1. ordered In0.75Ga0.25N (P3m1): PBE lattice constant a 3.494 Å, lattice constant c 11.38 Å, density 6.492 g/cm³, mean distance to the nearest neighbour 2.099 Å, shortest distance from N to its first shell of neighbours 1.954 Å, longest distance from N to its first shell of neighbours 2.205 Å